Computed values

PET-OMat-S (machine-learned potential) predicts that Hf₂Zr₂NbN₅ [#8] (remark: without LO-TO splitting) has a top zone-centre optical mode of 524 cm⁻¹.

GGA-PBE predicts that ZrMoN₂ [#174] (remark: doubtful: it includes the strain energy of another functional's geometry) has an E_form of -1.01 eV atom⁻¹.

MACE-MPA-0 (machine-learned potential) gives ScGaSi₂O₇ [#5] a volume of 11.2 A^3/atom.

SevenNet-l3i5+D3(BJ) (machine-learned potential) gives InGa₃S₄ [#156] (remark: without LO-TO splitting) a top zone-centre optical mode of 323 cm⁻¹.

MACE-MPA-0 (machine-learned potential) predicts that HfWO₅ [#5] has a GH of 64.92 GPa, a VRH-averaged elastic modulus E of 165.2 GPa, a ν (Hill average) of 0.272, a longitudinal sound velocity vl (polycrystalline) of 5.000 km s⁻¹, a S-wave velocity of the polycrystalline material of 2.796 km s⁻¹ and an elastic-constant Debye temperature TD of 397.9 K.

rSCAN gives GaIn₂BN₄ [#8] (P = 6 GPa) a hole effective mass (harmonic mean over directions) of 0.300 m0.

PET-OMAD-S+D3(BJ) (machine-learned potential) gives WMoSe₄ [#59] (ε_[001] = -3%, uniaxial) (remark: without LO-TO splitting) a top zone-centre optical mode of 352 cm⁻¹.

HSE06@PBE predicts that LaLuO3 [P3m1] (+0.5% biaxial strain in the (0001) plane) has a theoretical direct band gap of 6.015 eV. Experimentally, unstrained LaLuO3 (perovskite, Pnma) has an optical gap of 5.6 eV.

GGA-PBE gives NaLiIr₂O₄ [#10] a volume of 10.9 A^3/atom.

r²SCAN gives CdZn4S5 [P3m1] (+2% biaxial strain in the (0001) plane) a hole effective mass (harmonic mean over directions) of 0.693 m0, an energy relative to the unstrained structure of 6.474 meV/atom and an average in-plane stress (tensile positive) of 2.543 GPa.

r2SCAN+rVV10 predicts that CuGeSe₂ [#99] (remark: doubtful: it includes the strain energy of another functional's geometry) has an E_form of 0.05 eV atom⁻¹. Measurements on CuGeSe2 (phase not stated) find a formation enthalpy of -129 kJ/mol (298 K, EMF).

GGA-PBE predicts that SrMg₃ [#194] (under biaxial strain of +0.75% in the (0001) plane) (remark: doubtful) has an energy relative to the unstrained structure of 0.320 meV/atom.